Calculations on Zn3Ru (I4/mmm, no. 139) with r2SCAN meta-GGA yield a maximum magnetic moment on an individual atom of 0.50 μB, a saturation magnetization of 0.10 T, a magnitude of the spin polarization at the Fermi level of 3 % and a magnetic energy difference ΔE = E_other − EFM (lowest-energy other order) of 12 meV per magnetic atom.

In experiments on Mn5Ge2 (κ), the ordered moment is 2.18 μB (for Mn, first Mn sublattice). In experiments on Mn5Ge2 (κ, low-temperature phase), the saturation moment per atom is 0.14 μB (100 K, N-type ferrimagnet, compensation point 395 K). With r2SCAN meta-GGA, we obtain for Mn5Ge2 (Ibam, no. 72) a maximum magnetic moment on an individual atom of 3.77 μB, a saturation magnetization of 0.28 T, a magnitude of the spin polarization at the Fermi level of 14 % and a magnetic energy difference ΔE = E_other − EFM (lowest-energy other order) of -115 meV per magnetic atom.

With r2SCAN meta-GGA, we obtain for Gd2TiO5 (Pnma) (remark: the magnetic order is undecided) a maximum magnetic moment on an individual atom of 6.87 μB, a saturation magnetization of 0.00 T and a magnetic energy difference ΔE = E_other − EFM (lowest-energy other order) of -3 meV per magnetic atom.

With r2SCAN meta-GGA, we obtain for Mn2Cu3Sr3O4S3 (P2, no. 3) a maximum magnetic moment on an individual atom of 3.62 μB, a saturation magnetization of 0.00 T, a magnitude of the spin polarization at the Fermi level of 0.00 % and a magnetic energy difference ΔE = E_other − EFM (lowest-energy other order) of -36 meV per magnetic atom.